| Formula | Space group | Case | Method | Remark | Result |
|---|---|---|---|---|---|
| clean Mo(110) | - | Al atom (bonded to C and 2 Cl, and to 2 Mo of the surface) of intact adsorbed AlMeCl2, surface concentration Γ = 0.89 nm⁻² | PBEsol ΔSCF on r2SCAN+rVV10 geometries | its lab check passed, but had no case like this; its calibration, in a metal, may not carry over; at best metastable, as a reacted form is lower | Al 2p3/2 core-level binding energy (CLBE, Fermi-level reference, aligned to one measured peak) 73.17 eV |
| clean monoclinic ZrO2(-111) surface | - | I atom (bonded to Hf, and to Zr of the surface; I-Hf 2.95 Å, I-surface Zr 3.06 Å) of intact adsorbed HfI4, surface concentration Γ = 0.75 nm⁻² | PBEsol ΔSCF on r2SCAN+rVV10 geometries | its lab check passed, but had no case like this | I 3d5/2 BE (vs. E_vac of the adsorbate-free surface, one-point calibration to experiment) 624.39 eV |
| vitreous Na2Si2O5 | - | reaction Na-O + NH3 → Na-NH2 + H-O of one molecule with one Na-O bond, single 2.27 Å bond chosen for low E_TS, 4 O around the attacked Na, 1 Si and 3 Na around the leaving O, whose other bonds make 88°, 120° and 139° with this one | transition-state theory on r2SCAN+rVV10 | not checked against measurements; a learned potential made the glass; other bonds change too; rough, as the saddle's unstable mode wasn't resolved; a higher saddle may lie on the way; no tunnelling or back reaction | decadic logarithm of the kinetic prefactor in s⁻¹ with the zero-point vibrational term at 25 °C 13.8; decadic logarithm of the kinetic prefactor in s⁻¹ with the zero-point vibrational term at 400 °C 13.3; decadic logarithm of the kinetic prefactor in s⁻¹ with the zero-point vibrational term at 900 °C 13.3 |
| alpha-Al2O3 | R-3c | Tc on Al's site, charge -1, spin 1/2, about C3 symmetry, nucleus: Al with 6 O at 1.84 to 2.02 Å, 2.76 Å from the atom with the most spin, mean of 3 alike | PBEsol on HSE06 geometries | the isotropic part lacks core polarization | isotropic ²⁷Al HFCC 3.49 MHz; ²⁷Al dipolar hyperfine coupling b (A_∥ = a_iso + 2b) 0.69 MHz |
| clean Cu(111) | - | band of the C-H stretch of CH bonded to two C and Ru (5 modes per cell) at the reacting site after the step RuCp2 → Ru(C5H5)* + C5H5*, 0.9 nm² supercell | PBEsol | the product may have lower forms | mean bond length ⟨r⟩ of the stretching bonds 1.091 Å |
| substitutional hydrogen on an oxygen site, H_O, in amorphous indium gallium zinc oxide (In:Ga:Zn = 3:2:1) | - | mean across sites | r2SCAN + transition-state theory | a learned potential made the glass; not checked against measurements; in r2SCAN it would probably ionise first at some sites | lg(k/s⁻¹) for the lowest-barrier H jump from metal to metal at 100 °C in charge state +1 -7.7; lg(k/s⁻¹) for the lowest-barrier H jump from metal to metal at 250 °C in charge state +1 -1.7 |
| vacant oxygen site near the boundary between amorphous SiO2 and the (010) face of β-phase Ga2O3 | - | site in the amorphous SiO2 film, 5.8 Å off interface 1, CN = 2 (Si) | HSE06 | one site in one model; shallow levels aren't counted; includes a wider rearrangement of the stack | stable charge state at E_F = VBM of β-Ga2O3 2 e; equilibrium charge state for E_F at E_C of β-Ga2O3 0.00 e |
| amorphous Ga-Zn oxide (Ga:Zn = 1:2) | - | O atom (bonded to 4 Zn; 3.81 Å from the defect) at an O vacancy (charge +2; the missing O was bonded to 1 Ga and 3 Zn; nearest metals Zn at 2.5 Å, Zn at 2.7 Å, Zn at 2.8 Å, Zn at 2.9 Å and Ga at 3.0 Å) | LAK on r2SCAN geometries | such values missed their lab check; a learned potential made the glass; includes a lasting rearrangement of the glass | oxygen-17 quadrupolar coupling C_Q -1.85 MHz |
| (010)-oriented monoclinic HfO2 between (110)-oriented tungsten electrodes with an additional 5.6 oxygen atoms per square nanometre | - | added O atom (bonded to 3 W at 2.07 to 2.19 Å and 2 Hf at 2.28 to 2.78 Å; 1.3 Å outside the electrode's outer plane) at interstitial O (1.3 Å outside the electrode's outer plane) in a stack | LAK ΔSCF on r2SCAN geometries | atoms' shifts narrowly missed their lab check; one small model of the interface; the shift's zero is unsure by a few tenths of an eV | O 1s BE shift (zero at the mean line of defect-free monoclinic HfO2(010), 3–5.5 Å from the metal) -0.05 eV |
| CH3CH(CH3)NCCH3* → CH3CH(CH3)NCCH2* + H* step on a η2-CuAl(001) slab with Al/Cu termination, Miller indices referred to axes b < c < a | - | - | harmonic transition-state theory on optB88-vdW//rev-vdW-DF2 | the same calculation in rev-vdW-DF2 missed its lab check on barriers | log10 of the forward rate coefficient in s⁻¹ at 200 °C 2.8; log10 of the forward rate coefficient in s⁻¹ at 300 °C 4.5; log10 of the forward rate coefficient in s⁻¹ at 400 °C 5.7; log10 of the reverse reaction rate per site in s⁻¹ at unit coverages and 300 °C 4.7 |
| crystalline InAlP2 (P-4m2) with 6.8×10²⁰ cm⁻³ of Cd impurities at 6.25% In-site occupancy | - | ordered alloy supercell, periodic charge-neutral doping, pristine r2SCAN lattice constants, SOC not included | TASK on r2SCAN geometries | not checked against measurements | dopant scattering strength for holes 0.19 eV from the band edge at scattering vector 0.55 Å⁻¹, as rms matrix element times cell volume 82 eV Å³ |
| α-cristobalite SiO2(101) surface with 4.9 single silanol groups per nm² | - | band of the Ru-N stretch of NH2 bonded to N and Ru (mixed with the skeletal bend at NH bonded to N and Ru; one mode per cell) at the reacting site after the step O-Ru(EtCp)* + N2H4 → O-Ru(NHNH2)* + EtCpH (earlier: Ru(EtCp)(dmpd) binds at O-H and loses dmpd as Hdmpd; dmpd = 2,4-dimethylpentadienyl), 1.6 nm² supercell | PBEsol | such values missed their lab check in r2SCAN+rVV10; the product may have lower forms; less sure, as it couples to atoms that were held | harm. freq. 459 1/cm |
| LiF(100) | - | ligand transfer F* + SiCl2(CH3)2 → Cl* + SiFCl(CH3)2, which hands Cl to a top Li atom (originally bonded to 5 F), surface unit cell of 1.18 nm² | transition-state theory on ωB97M-V//r2SCAN+rVV10 | r2SCAN+rVV10 missed its lab check on barriers; a lower path may exist; the products lie above the transition state | log10 of the kinetic constant in s⁻¹ for the adsorbed molecule passing over the barrier at 150 °C 1.8; log10 of the kinetic constant in s⁻¹ for the adsorbed molecule passing over the barrier at 250 °C 3.9; log10 of the kinetic constant in s⁻¹ for the adsorbed molecule passing over the barrier at 350 °C 5.3 |
| rutile SnO2 | - | Pt-on-Sn substitution, charge +1, spin 1/2, about D2h symmetry, nucleus: Sn with 6 O at 2.05 to 2.16 Å, 3.73 Å from the atom with the most spin, mean of 4 alike | r2SCAN on HSE06 geometries | - | spin density integrated over the atom's Voronoi cell -0.002 electrons |
| ZB GaAs | - | Au-on-Ga substitution, charge 0, spin 1, about C3v symmetry, nucleus: Ga with 4 As at 2.45 to 2.47 Å, 3.99 Å from the atom with the most spin, mean of 6 alike | HSE06 | the ground state is unsure; sensitive to the k-mesh | spin density integrated over the atom's Voronoi cell 0.018 electrons; s-orbital spin population in the atom's PAW sphere -0.001 electrons; site-projected net spin of p character (PAW sphere) 0.009 electrons; integrated d spin density inside the atomic PAW sphere 0.008 electrons |
| Si(100)-(2×1), with one H on each dimer atom | - | recoil ejection of H from the surface, kick 50° from the outward normal at a random open azimuth to the H atom, which has 1 H-Si bond to the surface and is outermost, 1.18 nm² cell at 0 K, one trajectory after a recoil of 4.711 eV | r2SCAN molecular dynamics | - | restoring force F acting on the recoiling H atom at 3.23 fs 2.39 eV/Å; restoring force F acting on the recoiling H atom at 8.68 fs 0.42 eV/Å; restoring force F acting on the recoiling H atom at 17.24 fs 0.10 eV/Å; restoring force F acting on the recoiling H atom at 28.52 fs 0.04 eV/Å; restoring force F acting on the recoiling H atom at 41.24 fs 0.02 eV/Å; restoring force F acting on the recoiling H atom at 55.23 fs 0.01 eV/Å |
| the reaction HCOOH* → HCOO* + H* on Ru(10-15) precovered with 1.8 acac per nm² | - | 1.69 nm² cell, acac: acetylacetonate | harmonic transition-state theory on RPBE//rev-vdW-DF2 | the barrier may be far too high, as the path may not begin at the reactant's lowest pose; any barrier to entering the layer is left out | common logarithm of the reaction probability per surface collision from the gas phase at 300 °C, layer blocking not included -2.0 |
| monoclinic HfO2 | - | Y–Nb complex (Y(Hf)–Nb(Hf)), charge -1, spin 1/2, about C1 symmetry, nucleus: Nb with 7 O at 2.00 to 2.26 Å, part of the defect and with the most spin | r2SCAN on HSE06 geometries | transition-metal guests' couplings missed their lab check; the orbital term is left out, and may be large; in a test radical the isotropic part was over 25% off the all-electron value | anisotropic hyperfine constant b of ⁹³Nb (A∥ = a + 2b) -87.2 MHz |
| adsorbed CN on Al-terminated Ni2Al3(10-11) | - | - | r2SCAN+rVV10//rev-vdW-DF2 | the same calculation in rev-vdW-DF2 missed its lab check | formation energy relative to CH4(g), NH3(g) and H2(g) 1.93 eV |
| monoclinic Ga2O3 | - | vacancy–Ca complex (V(O)–Ca(Ga)), mean bond lengths 1.91 Å to the 3 Ga neighbours of the O site and 2.00 Å to the 6 O neighbours of the Ga site, net magnetization 0 μB at charge +1 and 1 μB at charge 0 | r2SCAN | one charge is never the lowest (negative U) | ΔQ (+1/0) 10.03 amu^½ Å; largest atom displacement on changing charge state, +1/0 1.11 Å |
| GaN(10-10), with one NH2 on each top Ga and one H on each top N | - | reaction N-GaCl2* + NH3 → N-GaCl(NH2)* + HCl (co-reactant's ligand exchange; following N-H* + GaCl3 → N-GaCl2* + HCl; the grafted Ga is bonded to one N and one NH2 of the surface), 0.99 nm² cell | RPBE//r2SCAN+rVV10 | r2SCAN+rVV10 missed its lab check on barriers; a higher saddle may lie on the way | barrier height ΔE‡ referenced to the adsorbed reactant state 0.80 eV; ΔE‡ relative to separated reactants 0.74 eV; reverse barrier, largest rise from a minimum to a saddle 0.60 eV; largest energy rise from any state to any later state along the reaction coordinate, including product desorption 1.08 eV |
| rutile (TiO2) | - | W-on-Ti substitution, charge 0, spin 1, about Cs symmetry, nucleus: Ti with 6 O at 1.99 to 2.06 Å, with the most spin | DD-PBE0 on HSE06 geometries | - | spin density integrated over the atom's Voronoi cell 0.625 electrons |
| isolated Rh adatom on a 1T-SnS2 monolayer | - | - | rev-vdW-DF2 | the same calculation in r2SCAN+rVV10 missed its lab check on metal adatoms | adatom binding energy relative to the free atom (negative = bound) -5.165 eV |
| amorphous Ga-Zn oxide (Ga:Zn = 1:1) | - | O atom (bonded to 1 Ga and 3 Zn; 3.30 Å from the defect) at an O vacancy (charge +2; the missing O was bonded to 2 Ga and 1 Zn; nearest metals Ga at 1.9 Å, Zn at 2.0 Å, Ga at 2.7 Å, Ga at 3.3 Å and Zn at 3.4 Å) | r2SCAN | not checked against measurements; a learned potential made the glass; without the cell's charged background, about 0.2 eV higher per unit of positive charge; with the core hole its sign may differ | initial-state oxygen 1s core-electron binding energy minus its mean value in the film without defects 0.19 eV; initial-state O 1s core-level shift (CLS) from the same atom's binding energy in the pristine structure 0.08 eV |
| solid Hf(C5H5)2(CH6B)Cl (CH6B has SMILES [BH3-]C) | - | molecular crystal, SG P21/c, 8 f.u./primitive cell, hypothetical packing modeled on the Zr analog | r2SCAN-D4//rev-vdW-DF2 | the same calculation in rev-vdW-DF2 missed its lab check on differences between like compounds | energy of sublimation in the static-lattice approximation 100.3 kJ/mol; estimated sublimation enthalpy ΔH_sub at 298 K (static ΔE_sub − 2RT) 95.4 kJ/mol; D4 vdW part of the vibrationless sublimation energy 55.0 kJ/mol |
| rock-salt BaO supercell with 2 of its 16 Ba atoms replaced by Ca | - | one quasi-random cell, stress-free, space group Fmmm, pseudocubic axes a ≤ b ≤ c | PBEsol on r2SCAN+rVV10 geometries | not checked against measurements; its symmetry isn't settled | mean Born dynamical charge of oxygen in the a direction -2.72 e; average Born effective charge of O along the b axis -2.72 e; site-averaged BEC of O along c -2.72 e |
| adsorbed C2 on Si/Ti-terminated Ti5Si3(0001) | - | - | rev-vdW-DF2 | this method missed its lab check; the program warned about an electronic state; an adsorbed atom has sunk below the surface | formation energy w.r.t. CH4(g) + H2(g) 0.78 eV |
| adsorbate-free amorphous InGaZnO4 | - | one impact of a neutral 15 eV Ar atom, impinging along the normal, 0.1 Å off the middle of the widest gap between top atoms, lateral distances 1.13 Å to O sitting 1.8 Å below the top and 1.83 Å to Zn sitting 2.4 Å below the top, 0 K slab | r2SCAN molecular dynamics | not checked against measurements; one trajectory, not a mean; a learned potential made the glass | number of lost slab bonds between the atoms that remain, after relaxing 3; post-relaxation number of new bonds between the remaining slab atoms 4 |
| I adatom on Rh(111) already carrying 9.9 F atoms/nm² | - | 1.01 nm² surface supercell | rev-vdW-DF2 | - | smallest bond length between I of the adsorbate and Rh of the surface 2.63 Å |
| amorphous ternary oxide containing indium and gallium in a mole ratio of 3 to 1 | - | O atom (bonded to 4 In; to 3 In without the defect; 3.23 Å from the defect) at an O vacancy holding one H (charge +1; as H on metal; the missing O was bonded to 4 In; nearest metals In at 2.2 Å, In at 2.3 Å, In at 2.3 Å, In at 2.4 Å and In at 3.6 Å) | r2SCAN | not checked against measurements; a learned potential made the glass; without the cell's charged background, about 0.2 eV higher per unit of positive charge; with the core hole its sign may differ | initial-state oxygen 1s core-electron binding energy minus its mean value in the film without defects 0.29 eV; initial-state O 1s core-level shift (CLS) from the same atom's binding energy in the pristine structure 0.39 eV |
| V2N | P-31m | C bound to the N vacancy, lowest-energy N site, C coordinated to 6 V | PBEsol on rescaled r2SCAN geometries | not checked against measurements; the lowest interstitial has a host atom off its site, which may take a high barrier to reach; in the undisturbed crystal it would dissolve less, bind to vacancies more strongly and perhaps move faster | ZPE-uncorrected E_bind(C_i–vacancy) with attraction taken as positive 2.08 eV; trapping energy of interstitial carbon at the vacancy (positive if trapping is favourable, including r2SCAN zero-point energy) 2.08 eV |
| overall reaction MoO2Cl2(g) + 5/2 SiH4(g) -> MoSi2(s) + 1/2 SiCl4(g) + 3 H2(g) + 2 H2O(g) | - | - | rev-vdW-DF2 | this method missed its lab check, putting depositions too far uphill | electronic reaction energy ΔE_r -2.88 eV; ΔG_rxn (200 °C, each gas at 1 bar) -3.52 eV; ΔG_rxn (300 °C, each gas at 1 bar) -3.70 eV; ΔG_rxn (400 °C, each gas at 1 bar) -3.88 eV |